Simulation summary

1. boron at the Σ9 (221)[1-10] symmetric tilt grain boundary in fcc iridium, most stable site, one solute atom per 0.89 nm²: r²SCAN nearest Ir neighbor distance of the B solute 2.09 Å, Bader charge of the B solute 0.34 e, Voronoi volume V_V of solute B 10.7 Å3